crystal	space group	case	method	cleaving energy [J/m²]
β-GaSe	P63/mmc	sheet, 1 layer	PBE+D3(BJ)	0.30
InOBr	Pmmn	isolated sheet, 2 layers	rev-vdW-DF2	0.22
C	R-3m	isolated sheet, 3 layers	optB88-vdW	0.48
lead tin bromide PbSnBr$_6$	R3	isolated sheet, 1 layer	PET-OMAD-S+D3(BJ) (machine-learned potential)	0.28